magnesia (Fm-3m, no. 225), Ti_Mg-V_Mg, charge +2, spin 1, about C2v symmetry, nucleus: Mg with 6 O at 2.00 to 2.24 Å, 2.24 Å from the atom with the most spin, mean of 2 alike / DFT-HSE06 (remark: HSE06, which gave the structure, may spread the hole too far; the isotropic part lacks core polarization) / isotropic hyperfine constant a(²⁵Mg) 2.83 MHz / b(²⁵Mg) = (A∥ − a)/2 -0.38 MHz